According to PBE+SOC, a (001)-oriented surface of YP (yttrium phosphide) in Fm-3m, No. 225 (film thickness 16.8 Å) has a vacuum work function of 4.09 eV.
At the DFT-LDA level, Re2AlB2(110) in Cmmm, No. 65 (film thickness 8.8 Å) shows a vacuum work function of 5.10 eV.
At the DFT (PBE) level, NbMnP(010) in Pnma, No. 62 (film thickness 5.4 Å) shows a vacuum work function of 4.28 eV.
According to DFT-LDA, a 2D slab of α-silver(II) fluoride in Pbca, No. 61 (thickness 1 layer) has a vacuum work function of 7.44 eV.
At the DFT (PBE) level, the (010) surface of B2NAs in C2/m (3.9 Å film) shows a vacuum work function of 4.77 eV.
At the BLYP level, the (001) surface of W2Mo in I4/mmm (9.4 Å film) shows a vacuum work function of 3.26 eV.
At the DFT-LDA level, NiAs-type vanadium phosphide(10-10) in P63/mmc, No. 194 (film thickness 10.7 Å) shows a vacuum work function of 4.99 eV.
At the DFT (PBEsol) level, a (111)-oriented surface of NiAs2 (nickel diarsenide) in Fm-3m, No. 225 (film thickness 16.7 Å) shows a vacuum work function of 4.87 eV.
At the DFT (PBEsol) level, NiCu(100) in C2/m, No. 12 (film thickness 9.9 Å) shows a vacuum work function of 4.56 eV.
At the r2SCAN meta-GGA level, the (010) surface of Ag2CuSn in Pm (11.5 Å film) shows a vacuum work function of 4.50 eV.
At the DFT (PBEsol) level, ordered Zr0.5Ti0.5Si2(110) in F222, No. 22 (film thickness 6.4 Å) shows a vacuum work function of 4.03 eV.
At the HSE06+D3(BJ) level, a film, in (010) orientation, of CaSb2 (calcium diantimonide) (thickness of about 9 Å, with substitution of the outermost Ca by Ba) shows a vacuum work function of 2.95 eV.